First-principles data

compound	system	theory	remark	k∥-conserving fraction of electron reflection	interband reflection fraction for electrons
Al/Mo(211) (bcc) with one Al adatom per cell	surface unit cell of area 146 Å²	DFT (r2SCAN)	not checked against measurements	0.66	0.29